Formula, Symmetry, System, Method, Remark, Result
beta-Si3N4, "P6_3/m, hexagonal", "Hf on the Si site, spin state with total moment 1 μB for defect charge -1 and 0 μB for defect charge -2", HISS, -, "generalized coordinate change ΔQ, charge states -1/-2 2.26 amu^½ Å; maximum atomic displacement between charge states -1 and -2 0.23 angstrom"
low-density amorphous structure of InGaZnO4 at 5.24 grams per cubic centimetre, -, "In atom (bonded to 5 O; 3.67 Å from the defect) at interstitial H (charge -1; as a hydroxyl; nearest metals Ga at 2.4 Å, Zn at 2.5 Å, Ga at 3.1 Å, Ga at 3.6 Å and Zn at 3.6 Å)", r2SCAN meta-GGA, "such values missed their lab check, which had only other elements; a learned potential made the glass; it may ionize in a larger cell; metals trap two of the electrons, and in HSE06 such forms are almost never as stable as charge +1; includes a lasting rearrangement of the glass", indium-115 quadrupolar coupling C_Q -140 MHz; quadrupolar asymmetry parameter ηQ 0.55
GaN, -, "Pt on the Ga site, charge 0, spin 3/2, about C3v symmetry, nucleus: Ga with 4 N at 1.93 to 1.95 Å, 3.2 Å from the atom with the most spin, mean of 3 alike", DD-PBE0 on HSE06 geometries, "the sign means little, as η is near 1", ⁶⁹Ga nuclear quadrupole coupling eQV_zz/h 4.73 MHz
Ta, "Im-3m, cubic", "suspended (110)-oriented film, 0.7 nm in thickness,, thickness 3 ML, temperature 300 K, current direction [1-1-1], resolved by atomic-sphere weights", r2SCAN meta-GGA, -, relative contribution of atomic layer 1 from the top to the ballistic conductance 39.1 %; relative contribution of atomic layer 2 from the top to the ballistic conductance 21.9 %
surface reaction Al(acac)(CH3)2(ads) → Al(CH3)2(ads) + acac(ads) on RhAl(110) with Al/Rh termination, -, acac: acetylacetonate, RPBE//rev-vdW-DF2, this method puts whole depositions too far uphill, ΔEr (each adsorbed species calculated separately) 0.42 eV
gas-phase reaction GeMe3(NHiPr) → GeMe3(NH2) + propene, -, -, r2SCAN-D4//PBE0-D3(BJ), not checked against measurements, "ΔH‡ (298 K), one step 256.3 kJ/mol"
LuRhSn, P-62m, r2SCAN structure, r2SCAN with spin–orbit coupling + Boltzmann transport with a constant mean free path, the same calculation in r2SCAN missed its lab check, apparent carrier density 1/(e·abs(⟨RH⟩)) at 295 K 1.97 ×10²² cm⁻³; Hall mobility at 295 K normalized to a 1 nm mean free path 1.75 cm²/(V s)
gaseous borazine, -, -, ωB97X-D3(BJ), -, bond length between B and H 1.198 angstrom; bond length between B and N 1.430 angstrom; bond length between N and H 1.007 angstrom
gas-phase reaction HfI(NMe2)3 → HfI(NMe2)2 + NMe2, -, -, CCSD(T)//PBE0-D3(BJ), not checked against measurements, "bond dissociation enthalpy, ΔH_298 417.3 kJ/mol"
interstitial H2O (molecular or as 2 OH) in a-In-Ga-Zn-O with In:Ga:Zn = 1:2:1, -, "at a site beside a void where it rests at charge 0 as two hydroxyls, with O bonded to Ga at 1.88 Å, Ga at 1.90 Å, and O bonded to Ga at 1.98 Å, Ga at 2.00 Å", DD-PBE0, "a learned potential made the glass; not checked against measurements, and a related check on crystals missed; one site in one model", relative energy of the two-OH form (intact molecule taken as zero) -0.58 eV
amorphous InGaO_x (In/Ga = 1/1), -, "O atom (bonded to 1 In and 2 Ga; 3.22 Å from the defect) at an O vacancy (charge +2; the missing O was bonded to 2 In and 1 Ga; nearest metals In at 2.2 Å, In at 2.4 Å, Ga at 2.8 Å, Ga at 3.1 Å and Ga at 3.4 Å)", r2SCAN meta-GGA, "not checked against measurements; a learned potential made the glass; includes a lasting rearrangement of the glass; without the cell's charged background, about 0.2 eV higher per unit of positive charge; with the core hole its sign may differ", "initial-state oxygen 1s core-electron binding energy minus its mean value in the film without defects 0.25 eV; O 1s BE shift (initial state only, same atom, defective minus pristine) 0.18 eV"
reaction H2* + I* → HI* + H* on Mo/N-terminated β-Mo2N(001), -, -, optB88-vdW//rev-vdW-DF2, not checked against measurements, ΔEr (each adsorbed species calculated separately) 2.04 eV
amorphous WO3 with 4.1 OH/nm² (model of the native oxide on W), -, "reaction Hf(NMe2)4 → HfC8H24N4(H2)* (in which the surface's O-H bond parts, with what it took from the surface in brackets; Hf(NMe2)4 = tetrakis(dimethylamido)hafnium) at a full inhibitor layer of acetic acid (bound by AcOH + OH* → C2H3O2* + H2O; 3.4 per nm²), less one molecule per cell,, in-plane cell area 1.46 nm², pressure of the gas 10 Pa", transition-state theory on HSE06-D3(BJ)//r2SCAN+rVV10, not checked against measurements; one patch of a glass that a learned potential made; with estimated vibrations, base-10 logarithm of the unimolecular rate constant from the adsorbed state in s⁻¹ at 250 °C 4.7
"In-Ga-Zn oxide (amorphous, 1:1:4 metal atomic ratio)", -, "In atom (neighbours O at 2.07, 2.10, 2.12, 2.21, 2.30 and 2.33 Å; nearest metal Zn at 2.97 Å), pristine structure from quench run 4", r2SCAN meta-GGA, not checked against measurements; a learned potential made the glass, initial-state indium 1s core-electron binding energy minus its mean value in the film without defects -0.09 eV
wurtzite Zn0.67Mg0.33O with uncompensated vacancies on 4.17% of the O sites, -, "stress-free, one quasi-random Zn32Mg16O46 cell", r2SCAN+rVV10, -, average effective coordination number of Zn 3.7; mean bond length around Zn 1.974 angstrom; average effective coordination number of Mg 4.0; mean bond length around Mg 1.958 angstrom; average effective coordination number of O 4.0; mean bond length around O 1.968 angstrom
GeSi3, P-4m2, "Be on Si's site, an ordered alloy, on the 2g site with 2 Si + 2 Ge neighbours at a mean 2.38 Å", DD-RSH-CAM, -, "nearest-neighbour Be–Si distance, charge state 0 2.18 angstrom; off-center displacement of Be (charge state 0) 0.10 angstrom; nearest-neighbour Be–Si distance, charge state -1 2.20 angstrom; off-center displacement of Be (charge state -1) 0.04 angstrom"
"In-Ga-Zn oxide (amorphous, 2:1:1 metal atomic ratio)", -, "In atom (neighbours O at 2.07, 2.12, 2.12, 2.16 and 2.20 Å; nearest metal Zn at 3.04 Å; 4.13 Å from the defect) at interstitial H (charge 0; as H on metal; nearest metals Zn at 1.7 Å, In at 2.1 Å, Zn at 2.6 Å, In at 2.8 Å and In at 3.0 Å)", LAK on r2SCAN geometries, a learned potential made the glass; the structure isn't a minimum in HSE06; the isotropic part lacks core polarization; this form is never the stable one in HSE06, A_iso(¹¹⁵In) -56.5 MHz; A_min(¹¹⁵In) (hyperfine principal value of smallest magnitude) -55.6 MHz; intermediate-magnitude principal value of the ¹¹⁵In hyperfine tensor -56.6 MHz; ¹¹⁵In hyperfine coupling tensor principal component (largest in magnitude) -57.2 MHz
SiH4 adsorbed on F-terminated Si(100)-(2×1) with one F per dimer atom, -, "undissociated, 0.85 molecules/nm²", r2SCAN+rVV10, -, distortion energy of the surface on adsorption 0.02 eV; E_def(adsorbate) 0.00 eV; interaction energy of adsorbate and substrate frozen in their adsorbed geometries -0.26 eV; nonlocal dispersion contribution to the adsorption energy -0.15 eV; change in zero-point energy upon adsorption 0.05 eV; largest harmonic wavenumber of the adsorbed species 2261 cm^-1
amorphous InZnO_x (In/Zn = 1/3), -, "O atom (neighbours Zn at 1.91 Å (which has 3 O), Zn at 2.00 Å (4 O), Zn at 2.01 Å (4 O), In at 2.14 Å (5 O); 3.08 Å from the defect) at an O vacancy (charge +2; the missing O was bonded to 2 In and 2 Zn; nearest metals In at 2.2 Å, Zn at 2.5 Å, Zn at 2.5 Å, In at 2.7 Å and In at 3.2 Å)", r2SCAN ΔSCF, "not checked against measurements; a learned potential made the glass; without the cell's charged background, about 0.2 eV higher per unit of positive charge", O 1s core-level binding energy shift relative to the O average in the defect-free film 0.50 eV
AlF3 on the (0001) surface of ruthenium, -, -, rev-vdW-DF2, this method missed its lab check, "ΔE_ads (negative for stable adsorption) -1.55 eV; formation energy with Al(s), HF(g) and H2(g) as reference states -5.27 eV"
"SiCl2CH3* -> SiClCH3* + Cl* on δ-Ni2Si(100) with Ni termination, in the b < a < c setting", -, -, RPBE//rev-vdW-DF2, -, Ea from the adsorbed reactant 0.24 eV
gaseous (CH3)3CNH2, -, -, ωB97X-D3(BJ), -, electric dipole magnitude 1.29 D
the gas-phase reaction PdCp(allyl) + H2O → PdCp(OH) + propene, -, -, PBE0-D3(BJ), not checked against measurements; a ground state's spin is unsure, "enthalpy change of the reaction at 298 K 154.5 kJ/mol; entropy of reaction, ΔS_rxn (T = 298 K, P = 1 bar) 57 J/(mol K)"
wurtzite AlN alloyed with Zn at 4.17% of the metal sites and O at 4.17% of the non-metal sites, -, "zero stress, one Al46Zn2N46O2 special quasirandom structure (SQS), single-domain", DFT-LDA, the same calculation in r2SCAN+rVV10 missed its lab check, "piezoelectric coefficient d33 5.9 pm/V; piezoelectric coefficient d31 -2.5 pm/V; piezoelectric coefficient d15 -3.3 pm/V; d33,f (clamped film, along c) 4.43 pm/V"
FeSi-type RuSi, -, Cr at an interstitial site, r2SCAN meta-GGA, -, "nearest-neighbour Cr–Si distance, charge state +4 2.13 angstrom; nearest-neighbour Cr–Si distance, charge state +3 2.16 angstrom"
gaseous RuOBr3⁺, -, "triplet, cation of: tribromooxoruthenium", PBE0-D3(BJ)//ωB97X-D3(BJ), "the singlet is spin-contaminated, so the true gap is probably about twice this", triplet-to-singlet electronic energy change 0.19 eV
amorphous HfO2 with 6.7 OH per nm², -, "reaction C4H10N* + H2O → BuNH2 + OH* at a full inhibitor layer of butylamine (bound by BuNH2 + OH* → C4H10N* + H2O; 4.2 per nm²), 1.19 nm² cell, gas at 10 Pa", transition-state theory on optB88-vdW//r2SCAN+rVV10, r2SCAN+rVV10 missed its lab check on layers' densities and losses; a higher saddle may lie on the way; a lower path may exist; an unconfirmed saddle; one patch of a glass that a learned potential made; with estimated vibrations, "log10(r_net / s⁻¹) per site at 150 °C, competing reactions neglected -0.3; log10(r_net / s⁻¹) per site at 250 °C, competing reactions neglected 0.4; log10(r_net / s⁻¹) per site at 350 °C, competing reactions neglected 0.9; log10(r_net / s⁻¹) per site at 450 °C, competing reactions neglected 1.2"
YAl3N4, Cm, "C on Al's site, an ordered alloy, on the 2a site with 4 N neighbours at a mean 1.96 Å", r2SCAN meta-GGA, -, Bader charge on C for defect charge state q = +1 1.36 e; Bader charge on C for defect charge state q = -1 0.54 e
anatase TiO2 with 2 Sc for Ti and 1 W for Ti in 16 formula units, -, "lowest arrangement found, stress-free, space group C2, the ideal anatase cell's axes a ≤ b", DFT (PBEsol), the same calculation in PBEsol on the r2SCAN+rVV10 structure missed its lab check; functionals give different space groups, electronic contribution to the permittivity along a 6.42; ε∞ (E ∥ b) 6.42; ε∞ along c 5.85
Si dangling bond with two Ge back bonds and one Si back bond near the interface between a HfO2/SiO2 stack and Si0.75Ge0.25(001) strained to the Si lattice constant, -, "0.6 Å into the Si0.75Ge0.25 from interface 4, the lower (001) face of Si0.75Ge0.25 against SiO2, total charge 0, reaction: Si-H + HF → Si-F + H2", r2SCAN + transition-state theory with a kT/h prefactor, one path at one site in one model; not checked against measurements, "common logarithm of the forward rate coefficient in s⁻¹, with zero-point correction, at 125 °C -6.4; common logarithm of the forward rate coefficient in s⁻¹, with zero-point correction, at 400 °C 1.7"
CH3CH2CH2* dissociation into CH3CH2CH* and H* on the Si-terminated C49-TiSi2(021) surface (a < c < b), -, -, rev-vdW-DF2, not checked against measurements, ΔEr (each adsorbed species calculated separately) 0.45 eV
180-degree domain wall lying in (010) in ferroelectric Pca21 ZrO2, -, "with the tetragonal pattern reversed and the polar layers in register, which is locally Pbca, strained across the polar axis by +3% along a and 0% along b", DFT (PBEsol), not checked against measurements, "domain-wall energy 18.1 mJ/m²; Eb for moving the whole wall by one step via oxygen crossing the cation plane 184.0 mJ/m²; polarization step across the DW, with oxygen crossing the cation plane 139.1 μC/cm²"